With DD-r²SCANH, we obtain for NaMgN (space group P-42_1m) a calculated band gap E_g of 2.45 eV.
Calculations on Be3(SO4)2Cl2 (space group I-4) with DFT-HSE06 yield an atomic volume of 13.7 Å³ per atom.
With DFT-PBE, we obtain for ThPt (space group Pnma) an atomic volume of 24.7 Å³ per atom.
Calculations on CsTcCl5 (space group Pmmn) with r²SCAN+rVV10 yield a formation energy per atom of -1.43 eV per atom.
With DFT-r2SCAN, we obtain for LiCoGe2 (space group Cmcm) a formation energy per atom of -0.14 eV per atom.
Calculations on Nb4NiP (space group P4/mcc) with DFT-r2SCAN yield a mass per unit volume of 8.18 g/cm^3, a cohesive energy of 6.13 eV per atom and a density of states at the Fermi level of 0.73 per eV per atom.
Calculations on Ti2SiO6 (space group Fdd2) with DFT-r2SCAN yield an atomic volume of 11.3 Å³ per atom.
Calculations on MgMn2ReO6 (space group R3) with PBE+U yield a largest site-resolved magnetic moment of 4.18 μ_B, a spontaneous magnetization of 0.10 T, a Fermi-level spin polarization magnitude of 100 % and an energy change from FM to the most stable non-FM ordering of -23 meV per magnetic atom.